When Nb$_{3}$Tc$_{2}$Ru$_{2}$Zn$_{2}$ (I4/mmm) (spin-orbit: if heavy) is calculated with r2SCAN, the electrical resistivity due to phonon scattering at room temperature in the direction of highest conductivity (r²SCAN plus any spin-orbit coupling correction) is 18.08 micro-ohm cm, the ρ$_{max}$/ρ$_{min}$ over directions (r2SCAN, SOC-corrected where applicable) is 1.25, the phonon contribution to the resistivity at 77 K from Ziman's formula with the r2SCAN functional and any spin-orbit coupling (SOC) correction is 2.69 micro-ohm cm, the (1/ρ)(dρ/dT) of the phonon-limited resistivity at room temperature in r2SCAN with any SOC correction is 0.368 % per K, the τ$_{Drude}$ (300 K, r2SCAN, SOC-corrected where applicable) is 16.8 fs and the r2SCAN plasma energy including any spin-orbit correction is 3.87 eV.
We ran r2SCAN on rock-salt zirconium nitride (spin-orbit: if heavy) and found that its electrical resistivity due to phonon scattering at room temperature in the direction of highest conductivity (r²SCAN plus any spin-orbit coupling correction) is 14.45 micro-ohm cm, its ρ$_{max}$/ρ$_{min}$ over directions (r2SCAN, SOC-corrected where applicable) is 1.00, its phonon contribution to the resistivity at 77 K from Ziman's formula with the r2SCAN functional and any spin-orbit coupling (SOC) correction is 1.39 micro-ohm cm, its (1/ρ)(dρ/dT) of the phonon-limited resistivity at room temperature in r2SCAN with any SOC correction is 0.421 % per K, its τ$_{Drude}$ (300 K, r2SCAN, SOC-corrected where applicable) is 4.3 fs and its r2SCAN plasma energy including any spin-orbit correction is 8.90 eV.